We ran DFT (r2SCAN) on a Ba₃Hf gate electrode on amorphous Al₂O₃ (remark: a learned potential made the glass; this method failed a lab check: effective work function on HfO₂) and found that its effective work function is 3.28 eV.

We ran r2SCAN+rVV10 on Fm-3m Pd(111) on Fm-3m Rb2TeCl6(111) and found that its minimum distance across the interface d_min is 2.52 Å and its interfacial dipole shift is 1.04 eV.

When MgTa2Ni9 (P4/mmm) is calculated with DFT (r2SCAN), the ρ is 10.64 g/cm3, the energy above the lowest-energy combination of other phases is 6 meV/atom, the atomization energy per atom is 5.22 eV/atom and the DOS(EF) is 0.12 per eV per atom.

When the Ta₂Se(001) [P4/nmm]/Ba₂ZrO₄(001) [I4/mmm] interface is calculated with r2SCAN+rVV10 (remark: this method failed a lab check: work of separation), the separation work is 0.432 J/m2.